Task: estimate the PET-OMat-S+D3(BJ) (machine-learned potential) result for a freestanding sheet of WMo2Se3Te3 (No. 8) (2L).
Answer: cleavage energy E_cl 0.6 J m-2

Q: What does PBEsol give for the point defect H_O (4-fold site) in Ti4O5 (No. 87) (substitution level 1/20)?
A: The average DOS within approximately ±0.4 eV of the Fermi level is 0.496 states/eV per atom.

Task: estimate the PBEsol result for the point defect Ag_Rh in V6RhGa (No. 200) (substitution level 1/4).
Answer: substitution energy 2.5 eV

Q: What does HSEsol give for the (11-20) surface of BaIrIn2 (No. 160) (7.0 Å slab)?
A: The work function φ is 2.7 eV.

Q: What does HSE06 give for the neutral point defect V_Cs in Cs2Ag2HfSe4 (No. 21) (vs. pure elements, 36 atoms/cell) (remark: doubtful: it includes the strain energy of another functional's geometry)?
A: The defect formation enthalpy ΔH_f is 3.4 eV.

Q: What does HSE06 give for the (110) surface of Mg3RhAg2 (No. 123) (11.2 Å slab)?
A: The calculated bandgap is 0.0 eV.

Task: estimate the r2SCAN result for the neutral point defect H_i in TlYbS2 (No. 166) (supercell of 28 atoms).
Answer: average DOS within approximately ±0.4 eV of the Fermi level 0.344 states/eV per atom

Q: What does PBEsol+SOC give for MgMnSi (No. 129)?
A: The magnetic moment per atom is 0.6 Bohr magnetons per atom.